Computed values

1. TiNi2Si6 (P-3m1), Sc substituting for Ti, 1 in 4: SOGGA density of states within about 0.4 eV of the Fermi level 0.338 states/eV per atom
2. Nb4Ru5Ni (#12), (110) surface plane, 8.0 Å film: PET-OMat-S (machine-learned potential) surface energy 2.47 J/m²
3. NaY2AgSe4 (#10), neutral Se monovacancy (next to 1 Ag, 2 Na and 3 Y), 32-atom cell: HLE17 computed widest gap near the Fermi level 1.939 eV, computed gap between filled and empty levels 1.939 eV
4. Sr2Sn3O8 (#12), (110) surface plane, 5.6 Å film: HISS computed smallest direct gap 4.493 eV